{"compound": "Si", "space_group": "Fd-3m", "system": "cleavage through a sheet of In on Si sites in the (100) plane, 1.69 In per nm² or 1 per 4 primitive cells of the plane, neutral cell, cut between atomic planes 1.36 Å apart", "method": "HSE06 on r²SCAN geometries", "remark": "not checked against measurements", "change in relaxed work of separation per In atom (bulk-to-surface segregation energy, negative if embrittling) [eV]": -1.72, "change in relaxed work of separation ΔW_sep/W_sep,0 relative to the pure crystal [%]": -16.2, "relaxed cleavage energy (sum over both faces) [J m-2]": 2.40}
{"compound": "Cu2O(100) slab with 5.6 bridge-bonded OH per nm² (native Cu oxide model)", "system": "tricarbonyl(trimethylenemethane)ruthenium adsorbed on a full inhibitor layer of acetylacetone (enol) (bound by Hacac + OH* → C5H7O2* + H2O; 2.8 per nm²), less one molecule per cell,, 1.43 nm² supercell", "method": "r²SCAN+rVV10", "shortest C–H distance between the molecule and an inhibitor (C in the molecule, H in the inhibitor) [Å]": 2.54, "height of the precursor Ru atom above the topmost heavy atom of the undisturbed layer [Å]": 1.0, "net charge of the adsorbed molecule by Bader charge analysis [e]": -0.03}
{"compound": "isolated neutral Zn–Cs diatomic system", "system": "lowest-energy state found, with respect to the isolated atoms", "method": "scalar-relativistic CCSD(T)", "remark": "not checked against measurements", "pair interaction energy at an interatomic distance of 0.45 Å [eV]": 3274.2, "pair interaction energy at an interatomic distance of 0.5 Å [eV]": 2352.4, "pair interaction energy at an interatomic distance of 0.6 Å [eV]": 1312.5, "pair interaction energy at an interatomic distance of 0.7 Å [eV]": 780.1, "pair interaction energy at an interatomic distance of 0.8 Å [eV]": 472.7, "pair interaction energy at an interatomic distance of 0.9 Å [eV]": 288.3}
{"compound": "the Σ11 (332)[1-10] symmetric tilt grain boundary in rock-salt ZrN", "method": "PBEsol", "remark": "not checked against measurements; a lower structure may exist; the cut leaves faces that lie above the crystal's plain ones", "work of separation [J m-2]": 4.02}
{"compound": "β-Si3N4", "space_group": "P63/m", "system": "C on N's site next to C on Si's site, charge -1, on the N site with 3 Si at 1.73 to 1.74 Å", "method": "r2SCAN", "remark": "such values missed their lab check", "initial-state N 1s core-level binding-energy shift relative to the perfect crystal, averaged over 2 atoms 1.9 Å from the defect center [eV]": 0.40, "N 1s binding energy shift relative to defect-free bulk in the initial-state approximation (single atom 2.6 Å from the defect centre) [eV]": -2.91, "initial-state N 1s core-level binding-energy shift relative to the perfect crystal, averaged over 2 atoms 3.1 Å from the defect center [eV]": -0.54, "initial-state N 1s core-level binding-energy shift relative to the perfect crystal, averaged over 2 atoms 3.3 Å from the defect center [eV]": -0.49, "N 1s binding energy shift relative to defect-free bulk in the initial-state approximation (single atom 3.5 Å from the defect centre) [eV]": -0.46, "N 1s binding energy shift relative to defect-free bulk in the initial-state approximation (single atom 4.1 Å from the defect centre) [eV]": -0.75}
{"compound": "a-In-Ga-O (In:Ga = 2:1) containing an H_i defect", "system": "180-atom supercell, sample 2", "method": "HSE06 (relaxed in HSE06)", "remark": "a learned potential made the glass; not checked against measurements; the RPA puts such levels lower in energy", "Ec − E(+1/-1) between the ground-state sites of the two charge states (q = -1: hydride only) [eV]": -1.07, "EC − ε(+1/-1) with each charge state at its lowest-energy site [eV]": -0.82}
{"compound": "3C-silicon carbide", "space_group": "F-43m", "system": "Sb(Si) center, charge state +1, free-carrier scattering neglected, defect concentration 1 × 10²⁰ cm⁻³", "method": "PBEsol (partly with r²SCAN force constants) + T-matrix and Boltzmann transport", "remark": "the same calculation in r2SCAN missed its lab check on dopants that give free carriers; the defect's scattering is probably a little low; may not be converged in the phonon mesh; from a small supercell, whose images affect the defect strongly", "lattice contribution to the thermal conductivity at 200 K [W m⁻¹ K⁻¹]": 254, "lattice contribution to the thermal conductivity at 400 K [W m⁻¹ K⁻¹]": 154, "lattice contribution to the thermal conductivity at 600 K [W m⁻¹ K⁻¹]": 110}
{"compound": "gas-phase reaction MoO2Br2 + Si(CH3)(OSiH3)3 → MoO(OSi(OSiH3)3)(CH3)Br2", "system": "second reactant: a molecular model of a methyl; surface modeled: a low-k organosilicate", "method": "ωB97X-D3(BJ)", "net charge on the Mo atom in reactant 1 by Hirshfeld partitioning [e]": 0.83, "bond distance d(Si–C) (reactant 2, reacting bond) [Å]": 1.84, "BO_Mayer(Si–C) of the reacting bond in reactant 2": 1.22, "Hirshfeld partial charge on Si at the reaction site of the second reactant [e]": 0.57}
{"compound": "SrHg2Sn2", "space_group": "C2/m", "system": "relaxed using the r2SCAN functional, b the shortest axis and a the longest", "method": "r²SCAN + Boltzmann transport with a constant mean free path", "remark": "this method missed its lab check; the bands' parts of the mean Hall coefficient nearly cancel, so unequal scattering could change even its sign", "1/(e·abs(mean RH)) at 295 K [×10²² cm⁻³]": 2.34, "295 K Hall mobility per nm of MFP [cm²/(V s)]": 0.641}
{"compound": "dangling bond on an N atom bonded to two Si atoms close to the interface of nitrided SiO2 with Si(001)", "system": "1.9 Å into the amorphous SiO2 from interface 2, total charge 0, reaction: N-H → bare N + H on a nearby anion", "method": "r²SCAN + transition-state theory with a kT/h prefactor", "remark": "one path at one site in one model; not checked against measurements", "log10 of the forward rate constant (s⁻¹) from the ZPE-corrected barrier at 125 °C": -24.5, "log10 of the forward rate constant (s⁻¹) from the ZPE-corrected barrier at 400 °C": -9.0, "log10 of the reverse-reaction rate per second with zero-point vibrational energy correction, 125 °C": 6.5, "log10 of the reverse-reaction rate per second with zero-point vibrational energy correction, 400 °C": 9.4}
{"compound": "gaseous ReF2", "system": "name: rhenium difluoride", "method": "ωB97X-D3(BJ)", "rhenium–fluorine distance (centre to ligand) [Å]": 1.925, "θ_F-Re-F [°]": 180}
{"compound": "HfO2, tetragonal, S.G. P42/nmc, 25% of cation sites occupied by Ce", "system": "zero external stress, random alloy modelled by one Hf24Ce8O64 SQS", "method": "r2SCAN", "remark": "not checked against measurements; the tetragonal cell is distorted, and is tetragonal only on average; the cell is held, and may deform if free", "mean high-frequency relative permittivity": 5.30}